DFT results

detailed balance with unit sticking on rev-vdW-DF2 gives HCl adspecies on the Si termination of NiSi2(111) (remark: this method missed its lab check on binding energies) a desorption rate constant at 200 °C, log10(k/s⁻¹) of 12.0, a desorption rate constant at 300 °C, log10(k/s⁻¹) of 12.2 and a desorption rate constant at 400 °C, log10(k/s⁻¹) of 12.3. RPBE//rev-vdW-DF2 predicts that CH2CNH adspecies on the Al termination of RuAl(100) (remark: the same calculation in rev-vdW-DF2 missed its lab check) has an adsorption energy E_ads (negative = bound) of -1.77 eV and an energy of formation from CH4(g), NH3(g) and H2(g) of 2.66 eV.